DFT results

cesium manganese bismuth chloride CsMnBiCl6 (#149) | r2SCAN+rVV10 | highest spin moment of any atom: 4.589 μB